Simulation summary

formula	space group	case	functional	result
cubic CaCu	Pm-3m, No. 221	at the lattice parameters of CaZn	GGA-PBEsol	elastic constant C44 17.73 GPa; Poisson's ratio (Hill average) 0.243; longitudinal speed of sound in a polycrystal 3.757 km/s; transverse speed of sound in a polycrystal 2.188 km/s; elastic Debye temperature 251.9 K
tetragonal O5Sr4Zn	I4/m, No. 87	-	rigid-ion Morse (force field)	elastic constant C44 33.19 GPa; Poisson's ratio (Hill average) 0.266; longitudinal speed of sound in a polycrystal 5.159 km/s; transverse speed of sound in a polycrystal 2.914 km/s; elastic Debye temperature 387.0 K
rhombohedral Hg2MgTe4Zn	R3m, No. 160	-	MACE-MPA-0 (machine-learned potential)	elastic constant C44 12.11 GPa; Poisson's ratio (Hill average) 0.322; longitudinal speed of sound in a polycrystal 3.028 km/s; transverse speed of sound in a polycrystal 1.552 km/s; elastic Debye temperature 158.8 K
tetragonal Fe3HfTa2	P4/mmm, No. 123	-	MACE-MPA-0 (machine-learned potential)	elastic constant C44 72.31 GPa; Poisson's ratio (Hill average) 0.314; longitudinal speed of sound in a polycrystal 4.538 km/s; transverse speed of sound in a polycrystal 2.365 km/s; elastic Debye temperature 322.0 K
V2Ir3Zn	P4/mmm	-	MACE-MPA-0 (machine-learned potential)	elastic constant C44 116.4 GPa; Poisson's ratio (Hill average) 0.307; longitudinal speed of sound in a polycrystal 5.064 km/s; transverse speed of sound in a polycrystal 2.672 km/s; elastic Debye temperature 368.9 K
rhombohedral AlIn4PSb4	R3m, No. 160	-	PET-OMAD-S (machine-learned potential)	elastic constant C44 19.33 GPa; Poisson's ratio (Hill average) 0.301; Vickers hardness (empirical estimate) 3.246 GPa; longitudinal speed of sound in a polycrystal 3.773 km/s; transverse speed of sound in a polycrystal 2.015 km/s; elastic Debye temperature 212.2 K
hexagonal Ir3Si2Y	P6/mmm, No. 191	-	PET-OMat-S (machine-learned potential)	elastic constant C44 96.36 GPa; Poisson's ratio (Hill average) 0.270; longitudinal speed of sound in a polycrystal 5.379 km/s; transverse speed of sound in a polycrystal 3.019 km/s; elastic Debye temperature 393.4 K
tetragonal Ca3Fe2O9Ru	P4/mmm, No. 123	-	SevenNet-0 (machine-learned potential)	elastic constant C44 22.77 GPa; Poisson's ratio (Hill average) 0.361; longitudinal speed of sound in a polycrystal 6.500 km/s; transverse speed of sound in a polycrystal 3.033 km/s; elastic Debye temperature 447.2 K
ScIn2Ga2N5	R3m	-	PET-OMat-S (machine-learned potential)	elastic constant C44 47.02 GPa; Poisson's ratio (Hill average) 0.304; longitudinal speed of sound in a polycrystal 6.153 km/s; transverse speed of sound in a polycrystal 3.266 km/s; elastic Debye temperature 450.0 K
tetragonal Ru4TaW4	I4/mmm, No. 139	-	SevenNet-0 (machine-learned potential)	elastic constant C44 33.60 GPa; Poisson's ratio (Hill average) 0.458; longitudinal speed of sound in a polycrystal 4.609 km/s; transverse speed of sound in a polycrystal 1.283 km/s; elastic Debye temperature 175.0 K
Gd6UO12	R-3	-	GGA-PBEsol	elastic constant C44 61.82 GPa; largest spin moment on one atom 6.764 μB; Poisson's ratio (Hill average) 0.316; longitudinal speed of sound in a polycrystal 5.153 km/s; transverse speed of sound in a polycrystal 2.672 km/s; elastic Debye temperature 366.3 K
hexagonal Pd6TaZn	P-6m2, No. 187	-	PET-OMat-S (machine-learned potential)	elastic constant C44 36.35 GPa; Poisson's ratio (Hill average) 0.369; longitudinal speed of sound in a polycrystal 4.564 km/s; transverse speed of sound in a polycrystal 2.082 km/s; elastic Debye temperature 281.7 K
hexagonal CrGe2	P6222, No. 180	-	PET-OMat-S (machine-learned potential)	elastic constant C44 85.04 GPa; Poisson's ratio (Hill average) 0.301; longitudinal speed of sound in a polycrystal 5.963 km/s; transverse speed of sound in a polycrystal 3.180 km/s; elastic Debye temperature 437.4 K
hexagonal N2SiSnTi4	P-6m2, No. 187	-	PET-OMat-S (machine-learned potential)	elastic constant C44 120.0 GPa; Poisson's ratio (Hill average) 0.263; longitudinal speed of sound in a polycrystal 7.090 km/s; transverse speed of sound in a polycrystal 4.020 km/s; elastic Debye temperature 559.6 K
trigonal Al2Co3Cu	P3m1, No. 156	-	MACE-MPA-0 (machine-learned potential)	elastic constant C44 60.62 GPa; Poisson's ratio (Hill average) 0.306; longitudinal speed of sound in a polycrystal 5.779 km/s; transverse speed of sound in a polycrystal 3.058 km/s; elastic Debye temperature 444.2 K
tetragonal NiPt6Ru	I4/mmm, No. 139	-	MACE-MPA-0 (machine-learned potential)	elastic constant C44 87.91 GPa; Poisson's ratio (Hill average) 0.364; longitudinal speed of sound in a polycrystal 4.463 km/s; transverse speed of sound in a polycrystal 2.064 km/s; elastic Debye temperature 281.0 K